Simulation summary

crystal & system & functional & remark & bond strength (BDE, 0 K) [eV] \\
\hline
the gas-phase dissociation Ti(MeCp)Br3 → Ti(MeCp)Br2 + Br & - & r²SCAN-D4//ωB97X-D3(BJ) & not checked against measurements & 3.25 \\
Te + NH$_2$ dissociation channel of the isolated Te(NH$_2$) molecule & - & r²SCAN-D4//ωB97X-D3(BJ) & not checked against measurements & 2.17 \\
gas-phase dissociation SiMe3(CH2tBu) → SiMe2(CH2tBu) + CH3 & - & B2GP-PLYP-D3(BJ)//ωB97X-D3(BJ) & not checked against measurements & 3.78 \\
gas-phase dissociation Cu(OH)(dmap) → Cu(OH) + dmap & dmap: 1-dimethylamino-2-propoxo & PBE0-D3(BJ)//ωB97X-D3(BJ) & not checked against measurements & 3.23 \\
gas-phase bond fission of VCl$_3$I yielding VCl$_2$I + Cl & - & PBE0-D3(BJ)//ωB97X-D3(BJ) & not checked against measurements & 3.07 \\
gas-phase bond fission of TaO$_2$F yielding TaO$_2$ + F & - & B2GP-PLYP-D3(BJ)//ωB97X-D3(BJ) & not checked against measurements & 5.92 \\
the gas-phase dissociation SnMe2F2 → SnMe2F + F & - & CCSD(T)//ωB97X-D3(BJ) & not checked against measurements & 5.28 \\
gas-phase bond fission of SiHCl$_3$ yielding SiCl$_3$ + H & - & CCSD(T)//ωB97X-D3(BJ) & not checked against measurements & 3.94 \\
gas-phase dissociation InH2Me → InHMe + H & - & B2GP-PLYP-D3(BJ)//ωB97X-D3(BJ) & not checked against measurements & 2.93 \\
gas-phase bond fission of CCl$_2$I$_2$ yielding CCl$_2$I + I & - & ωB97M-V//ωB97X-D3(BJ) & not checked against measurements & 1.55 \\
the gas-phase dissociation SF5Cl → SF4Cl + F & - & B2GP-PLYP-D3(BJ)//ωB97X-D3(BJ) & not checked against measurements & 3.81 \\
the gas-phase dissociation Si(OMe)3(OtBu) → Si(OMe)3 + OtBu & - & PBE0-D3(BJ)//ωB97X-D3(BJ) & not checked against measurements & 5.14 \\
gas-phase bond fission of TaCl$_4$(NC$_4$H$_8$) yielding TaCl$_3$(NC$_4$H$_8$) + Cl & ligand: pyrrolidino & B2GP-PLYP-D3(BJ)//ωB97X-D3(BJ) & not checked against measurements & 4.03 \\
gas-phase dissociation WCl5(OiPr) → WCl4(OiPr) + Cl & - & B2GP-PLYP-D3(BJ)//ωB97X-D3(BJ) & not checked against measurements & 2.51 \\
gas-phase bond fission of MoOF$_2$ yielding MoF$_2$ + O & - & r²SCAN-D4//ωB97X-D3(BJ) & not checked against measurements & 6.88 \\
the gas-phase dissociation LaH2(NH2) → LaH2 + NH2 & - & CCSD(T)//ωB97X-D3(BJ) & not checked against measurements & 4.18 \\
gas-phase dissociation GeCl3(acac) → GeCl2(acac) + Cl & acac: acetylacetonato & B2GP-PLYP-D3(BJ)//ωB97X-D3(BJ) & not checked against measurements & 3.44 \\
gas-phase bond fission of SiH(SH) yielding Si(SH) + H & - & ωB97M-V//ωB97X-D3(BJ) & not checked against measurements & 3.23 \\
gas-phase dissociation FeCpCl → FeCp + Cl & - & B2GP-PLYP-D3(BJ)//ωB97X-D3(BJ) & not checked against measurements; a ground state's spin is unsure & 4.72 \\
gas-phase dissociation Mg(NMe2)(OH) → Mg(OH) + NMe2 & - & r²SCAN-D4//ωB97X-D3(BJ) & not checked against measurements & 2.54 \\
gas-phase dissociation ZnMe2(NH3) → ZnMe(NH3) + CH3 & - & CCSD(T)//ωB97X-D3(BJ) & not checked against measurements & 3.25 \\
the gas-phase dissociation GeFCl2 → GeFCl + Cl & - & B2GP-PLYP-D3(BJ)//ωB97X-D3(BJ) & not checked against measurements & 1.77 \\
gas-phase dissociation Rh(Me-amd)(CO)2 → Rh(Me-amd)(CO) + CO & Me-amd: N,N'-dimethylacetamidinato & B2GP-PLYP-D3(BJ)//ωB97X-D3(BJ) & not checked against measurements & 2.38 \\
gas-phase bond fission of InH$_2$F yielding InHF + H & - & r²SCAN-D4//ωB97X-D3(BJ) & not checked against measurements & 2.79 \\